## W2NbReS8, sheet
SCAN results
electron affinity: 4.21 eV

## NbScO4 (Pmn21), (100)-oriented surface, 5.1-Å-thick slab
PBE results
electron affinity: 3.40 eV

## TaGaC2 (R3m), (11-20)-oriented surface, 8.6-Å-thick slab
PBE results
electron affinity: 3.68 eV

## SnHfO4, (010)-oriented film, film thickness ca. 7 Å, Miller indices {100} referred to the underlying tetragonal lattice
optB88-vdW results
electron affinity: 5.85 eV

## RbCs2I3 (I4/mmm), (110)-oriented surface, 7.5-Å-thick slab
HSE06@PBE results
electron affinity: 1.30 eV

## InGaS3 (R32), (10-10) surface, 5.5 Å film
PBE results
electron affinity: 4.40 eV

## ordered W0.5Mo0.5Te0.5Se1.5, atomically thin sheet
optB88-vdW results
remark: doubtful
electron affinity: 5.26 eV

## InSb, (110)-oriented film, around 9 angstroms thick, outermost antimony swapped out for arsenic
PBE results
electron affinity: 4.17 eV